crystal	symmetry	case	theory	calculated minimum direct band gap [eV]
LaYO3	P3m1, no. 156	(0001) biaxial strain, ε_∥ = -2.25%, ε_⊥ = 0	sX-LDA	5.808
AgGaSnS4	I-4, no. 82	-	RS-DDH	2.738